## orthorhombic strontium silver tin sulfide SrAg2SnS4 in #23
AM05 results
volume: 23.8 Å³ per atom

## monoclinic strontium vanadium oxide SrV2O6 in #12, yttrium atom occupying a strontium lattice site, 1-in-6 replacement
PBEsol results
remark: doubtful: the moment doesn't fit the electron count, so bands are partly filled on this k-mesh
net spin moment of the cell: 0.710 μB
largest spin moment on one atom: 0.087 μB

## tetragonal gallium antimonide GaSb in #136, neutral gallium-on-antimony antisite, Ga-rich environment, 32 atoms per supercell
PBEsol results
remark: doubtful
defect formation energy: 0.87 eV

## tetragonal calcium cobalt nickel silicide CaCoNiSi2 in #119
rMS-RPBEl results
density of states within about 0.2 eV of the Fermi level: 0.689 states/eV per atom

## orthorhombic calcium tantalum platinum silicide Ca2TaPt3Si4 in #21, nickel atom occupying a platinum lattice site (4-fold site), 1-in-9 replacement
HSE06 results
substitution energy: 1.47 eV

## monoclinic Hf2N2O in #11, arsenic atom occupying a nitrogen lattice site (4-fold site), 1-in-16 replacement
PET-OMat-S (machine-learned potential) results
substitution energy: 3.34 eV

## tetragonal Zr-Ru-Co compound Zr5RuCo4 in #123
PBEsol results
energy of formation: -0.36 eV per atom

## NaBi2TaO6 in R3, W substituting for Ta, 1 in 4
r2SCAN+D3(BJ) results
remark: doubtful: differences from other cells or methods may come from unequal k-meshes, smearings or other settings
largest spin moment on one atom: 0.437 μB